First-principles data

4H-SiC [P63mc, hexagonal], complex of F replacing C and a vacancy on the C sublattice, 4H polytype, charge +2, spin 1/2, on the quasi-cubic site of C and the quasi-cubic site of C, about C1 symmetry, nucleus: C with 4 Si at 1.86 to 1.90 Å, 4.85 Å from the atom with the most spin / r²SCAN on HSE06 geometries / spin density integrated over the atom's Voronoi cell: 0.051 electrons
diamond cubic Si [Fd-3m], Se on Si's site next to a vacancy of Si, charge +1, spin 1/2, about Cs symmetry, nucleus: Si with 3 Si at 2.34 Å, with the most spin / PBEsol on HSE06 geometries / spin density integrated over the atom's Voronoi cell: 0.382 electrons
m-HfO2, complex of Si replacing Hf and interstitial O, charge +1, spin 1/2, about C1 symmetry, nucleus: Si with 6 O at 1.72 to 1.88 Å, part of the defect, 1.83 Å from the atom with the most spin / DD-PBE0 on HSE06 geometries / spin density integrated over the atom's Voronoi cell: -0.007 electrons
β-Si3N4 [P63/m], Au on Si's site, charge -2, spin 1/2, about C1 symmetry, nucleus: Si with 4 N at 1.67 to 1.75 Å, 3.14 Å from the atom with the most spin / r²SCAN on HSE06 geometries / spin density integrated over the atom's Voronoi cell: 0.011 electrons